{"formula": "bare NiSi(010), in the setting Pnma, whose b is the shortest axis", "case": "surface Si atom (bonded to 4 Ni and Si, and to Cl and W of the adsorbate; 0.1 Å above the adsorbate-free surface's top heavy atom) beside intact adsorbed WCl5, coverage 0.89 per nm²", "xc": "r²SCAN ΔSCF on r²SCAN+rVV10 geometries", "remark": "its lab check passed, but had no case like this; the thin slab distorts; the surface is metastable, as it has a lower form; at best metastable, as a reacted form is lower", "Si 2p3/2 core-level binding energy (CLBE, Fermi-level reference, aligned to one measured peak) [eV]": 100.03, "silicon 2p3/2 core-electron binding energy shift (ΔCEBE) from the same level in the substrate [eV]": 0.46, "initial-state component of the Si 2p3/2 binding energy shift with respect to the substrate line [eV]": 0.36, "final-state relaxation term in BE(Si 2p3/2) − BE(substrate Si 2p3/2) [eV]": 0.10}